First-principles data

Q: What does transition-state theory on rev-vdW-DF2//r²SCAN+rVV10 give for the etch step (*O)2SiF2 + CH3F(g) → (*O)SiF3 + *OCH3 (CH3F breaking the Si-O back bond) on hydroxylated α-quartz SiO2(0001) (9.7 geminal silanols/nm²) (simulation box with 1.44 nm² in-plane area) (remark: r2SCAN+rVV10 missed its lab check on barriers)?
A: The decadic logarithm of the barrier-crossing frequency per vacant site in s⁻¹ from the gas at 1 Torr and 25 °C is -45.0, the decadic logarithm of the barrier-crossing frequency per vacant site in s⁻¹ from the gas at 1 Torr and 250 °C is -25.2, the decadic logarithm of the barrier-crossing frequency per vacant site in s⁻¹ from the gas at 1 Torr and 600 °C is -14.4, the log10 of the elementary-step rate constant in s⁻¹ from the adsorbed state at T = 25 °C is -41.6, the log10 of the elementary-step rate constant in s⁻¹ from the adsorbed state at T = 250 °C is -19.3 and the log10 of the elementary-step rate constant in s⁻¹ from the adsorbed state at T = 600 °C is -7.3.

Task: estimate the transition-state theory on RPBE//r²SCAN+rVV10 result for the etch step (*Ge)3GeCl + HCl(g) → (*Ge)2GeCl2 + *GeH (HCl breaking the Ge-Ge back bond) on Ge(111) terminated with one Cl per outermost Ge atom (periodic surface cell, 1.25 nm² in area) (remark: r2SCAN+rVV10 missed its lab check on barriers).
Answer: common logarithm of the reaction frequency per free site in s⁻¹ at 25 °C, gas supplied at 1 Torr -50.7, common logarithm of the reaction frequency per free site in s⁻¹ at 250 °C, gas supplied at 1 Torr -27.9 and common logarithm of the reaction frequency per free site in s⁻¹ at 600 °C, gas supplied at 1 Torr -15.6

Q: What does transition-state theory on ωB97M-V//r²SCAN+rVV10 with a CCSD(T) cluster correction give for the reaction BCl3(g) + H* → BCl2* + HCl(g) (exchange with a surface group; the two bonds swap partners) at a surface Si atom on H/Si(110) (slab model with a 1.25 nm² lateral cell) (remark: not checked against measurements)?
A: The log10 of the number of barrier crossings per second per free site from the gas at 1 Torr, 400 °C is -12.2, the log10 of the number of barrier crossings per second per free site from the gas at 1 Torr, 600 °C is -8.8, the log10 of the number of barrier crossings per second per free site from the gas at 1 Torr, 800 °C is -6.7, the log10 of the number of barrier crossings per second per free site from the gas at 1 Torr, 1000 °C is -5.1, the log10 k_ads→TS (k in s⁻¹) at 400 °C is -3.9 and the log10 k_ads→TS (k in s⁻¹) at 600 °C is -0.1.

Q: What does transition-state theory on ωB97M-V//r²SCAN+rVV10 with a CCSD(T) cluster correction give for the etch step (*Ge)2(*SiH)GeH + HF(g) → (*Ge)2(*SiH)GeF + H2(g) (HF replacing H) on H-terminated Si0.5Ge0.5(100)-(2×1) surface with one H per dimer atom (periodic surface cell, 1.22 nm² in area) (remark: r2SCAN+rVV10 missed its lab check on barriers; a lower path may exist; one random arrangement of the alloy)?
A: The common logarithm of the reaction frequency per free site in s⁻¹ at 25 °C, gas supplied at 1 Torr is -23.5, the common logarithm of the reaction frequency per free site in s⁻¹ at 250 °C, gas supplied at 1 Torr is -11.8, the common logarithm of the reaction frequency per free site in s⁻¹ at 600 °C, gas supplied at 1 Torr is -5.5, the log10 k_ads→TS (s⁻¹) at 25 °C, adsorbed state as reactant is -17.3 and the log10 k_ads→TS (s⁻¹) at 250 °C, adsorbed state as reactant is -4.5.